First-principles data

B2GP-PLYP-D3(BJ)//ωB97X-D3(BJ) predicts that the gas-phase dissociative ionization e⁻ + ZrCl2(OH) → ZrCl2 + OH⁺ + 2 e⁻ (remark: not checked against measurements) has a thermodynamic threshold (T = 0 K) of 18.65 eV.